| Formula | Space group | Case | Functional | Total spin-up minus spin-down population of the Mg atoms [electrons] | Total spin-up minus spin-down population of the Na atoms [electrons] | Total spin-up minus spin-down population of the O atoms [electrons] | Total spin-up minus spin-down population of the Ti atoms [electrons] |
|---|---|---|---|---|---|---|---|
| MgO | Fm-3m | Na on Mg's site next to Ti on Mg's site, charge 0, spin 1/2, about Cs symmetry | HSE | 0.01 | 0.00 | 0.10 | 0.89 |